First-principles data

At the ωB97X-D3(BJ) level, the transition state for gas-phase ligand exchange between Si(OCH₃)₄ and SiH₂Cl₂ to give SiCl(OCH₃)₃ and SiH₂ClOCH₃ (via the spin-singlet route) shows a Si···O separation in the nascent bond of 1.71 angstrom and a Mayer's bond order for the nascent silicon-oxygen bond of 0.85.
According to ωB97X-D3(BJ), gaseous Si(O)HBr⁻ (doublet, anion of: bromohydridooxosilicon) has a Si–O distance of 1.552 angstrom, a Si–H distance of 1.523 angstrom, a Si–Br distance of 2.376 angstrom, an angle Br-Si-H of 97 deg, an angle Br-Si-O of 115 deg and an angle H-Si-O of 117 deg.
At the B3LYP-D4/C-PCM level, the first transition state in the aqueous cleavage of the Si-O bond of Si(OCH3)2(CH2OC(O)(CH2CH2CH3))-OCH3 by OH⁻ (3 further explicit waters, etchant at 1 mol/L, associative path; at this point: Si-O forms and H transfer) shows an interatomic distance r(Si-O) for the bond to the departing group of 1.686 angstrom, a magnitude of the imaginary wavenumber of 116 cm^-1, an interatomic distance r(Si-O) for the developing bond of 2.272 angstrom and an attack angle relative to the bond to the leaving group of 178 deg.
According to B3LYP-D4/C-PCM, the third intermediate in the aqueous cleavage of the Si-O bond of SiF3-OSi(OH)3 (a cluster model of SiO2) by HF with acetic acid (3 further explicit waters, etchant at 1 mol/L, its parts already together, associative path; at this point: adduct) has an interatomic distance r(Si-O) for the bond to the departing group of 1.958 angstrom.
At the B3LYP-D4/C-PCM level, the intermediate in the aqueous cleavage of the Si-O bond of Si(OH)2-O in the ring Si(OH)2O(Si(OH)2O) (a cluster model of strained SiO2) by OH⁻ (3 further explicit waters, etchant at 1 mol/L, associative path; at this point: adduct) shows an interatomic distance r(Si-O) for the bond to the departing group of 1.934 angstrom.
According to B3LYP-D4/C-PCM, the seventh transition state in the aqueous cleavage of the Si-O bond of SiF3-OSi(NH2)3 (a cluster model of silicon oxynitride) by HF2⁻ (3 further explicit waters, etchant at 1 mol/L, associative path; at this point: Si-O breaks) has an interatomic distance r(Si-O) for the bond to the departing group of 3.023 angstrom and a magnitude of the imaginary wavenumber of 53 cm^-1.
According to PBE0-D3(BJ), gaseous SiI3OC(CH3)(CHC(CH3)(O)) has a Si-O bond length of 1.73 angstrom, a nearest-neighbor Si-I distance of 2.470 angstrom and a longest Si–I bond distance of 2.56 angstrom.
At the B3LYP-D4/C-PCM level, the second activated complex formed when an aqueous HF₂⁻ ion cleaves the silicon–oxygen bond of the SiO₂ model compound SiF₃-OSiH₃ (3 further explicit waters, etchant at 1 mol/L, associative path; at this point: Si-F forms and 2 H transfers) shows an interatomic distance r(Si-O) for the bond to the departing group of 1.693 angstrom, a magnitude of the imaginary wavenumber of 47 cm^-1, an interatomic distance r(Si-F) for the developing bond of 2.696 angstrom and an attack angle relative to the bond to the leaving group of 78 deg.
According to B3LYP-D4/C-PCM, the first transition state in the aqueous cleavage of the Si-O bond of Si(OSiH3)2(OCH3)-OSiH3 (a cluster model of SiO2) by OH⁻ (3 further explicit waters, etchant at 1 mol/L, associative path; at this point: Si-O forms) has an interatomic distance r(Si-O) for the bond to the departing group of 1.632 angstrom, a magnitude of the imaginary wavenumber of 155 cm^-1, an interatomic distance r(Si-O) for the developing bond of 2.446 angstrom and an attack angle relative to the bond to the leaving group of 82 deg.
According to B3LYP-D4/C-PCM, the second transition state in the aqueous cleavage of the Si-O bond of Si(CH3)(OH)2-OSiH3 (a cluster model of a low-k organosilicate) by water (helped by NH4⁺) (3 further explicit waters, etchant at 1 mol/L, associative path; at this point: Si-O breaks and 2 H transfers) has an interatomic distance r(Si-O) for the bond to the departing group of 1.845 angstrom and a magnitude of the imaginary wavenumber of 305 cm^-1.
At the ωB97X-D3(BJ) level, the CH₃CH₂OH + cyclo-(NHSiH₂NHSiH₂) → CH₃CH₂OSiH₂NHSiH₂NH₂ transition state (gas phase) (singlet path; second reactant: a molecular model of a silazane ring of two Si; surface modeled: silicon nitride) shows a Si···O separation in the nascent bond of 1.88 angstrom and a Mayer's bond order for the nascent silicon-oxygen bond of 0.62.
According to B3LYP-D4/C-PCM, the first intermediate in the aqueous cleavage of the Si-O bond of Si(C2H5)(OH)2-OSiH3 (a cluster model of a low-k film or a silane's monolayer) by HF (3 further explicit waters, etchant at 1 mol/L, associative path; at this point: adduct) has an interatomic distance r(Si-O) for the bond to the departing group of 1.812 angstrom, an interatomic distance between Si and F in the new bond of 1.777 angstrom and an angle between the newly formed bond and the leaving-group bond of 172 deg.